We ran GGA-PBEsol on the (100) facet of MnSr<sub>2</sub>O<sub>3</sub>Cl (P4/nmm, #129) (7.7 Å film) and found that its surface energy γ is 0.8 J m-2. We ran HSE on the (100) facet of HfNi<sub>2</sub>Ge<sub>2</sub> (P4/nmm, #129) (3.8 Å film) (remark: doubtful: it includes the strain energy of another functional's geometry) and found that its surface energy γ is 1.5 J m-2. When the (100) facet of IrHf<sub>2</sub> (I4/mmm, #139) (8.1 Å film) is calculated with PET-OMAD-S (machine-learned potential), the surface energy γ is 2.4 J m-2. We ran HSE on the (100) facet of Sn<sub>4</sub>PbS<sub>5</sub> (I4, #79) (4.6 Å film) and found that its surface energy γ is 0.2 J m-2. We ran LDA on the (001) facet of TiHf<sub>2</sub>O<sub>6</sub> (P4<sub>2</sub>/mnm, #136) (9.4 Å film) (remark: doubtful: it includes the strain energy of another functional's geometry) and found that its surface energy γ is 2.1 J m-2. When the (11-20) facet of AmRbO<sub>2</sub>F<sub>2</sub> (R-3m, #166) (4.2 Å film) is calculated with r²SCAN, the surface energy γ is 0.3 J m-2. When the (100) facet of ordered W<sub>0.75</sub>Mo<sub>0.25</sub>C (Imm2, #44) (5.8 Å film) is calculated with WC (remark: doubtful: it includes the strain energy of another functional's geometry), the surface energy γ is 4.1 J m-2. When the (001) facet of Ga<sub>2</sub>Ti (I4<sub>1</sub>/amd, #141) (12.1 Å film) is calculated with OFR2 (remark: doubtful: it includes the strain energy of another functional's geometry), the surface energy γ is 1.4 J m-2. When the (101) surface of Hf4CoAg (P4/mmm) (9.1 Å film) is calculated with MACE-MPA-0 (machine-learned potential), the surface energy γ is 1.9 J m-2. When the (110) facet of PdIrLa<sub>2</sub> (Fm-3m, #225) (7.6 Å film) is calculated with r²SCAN+SOC (remark: doubtful: it includes the strain energy of another functional's geometry), the surface energy γ is 0.9 J m-2. When the (100) facet of RuYSi (P4/nmm, #129) (6.2 Å film) is calculated with GGA-PBEsol, the surface energy γ is 1.9 J m-2. We ran AM05 on the (110) facet of ZnCaBa<sub>4</sub> (P4/mmm, #123) (8.7 Å film) and found that its surface energy γ is 0.6 J m-2.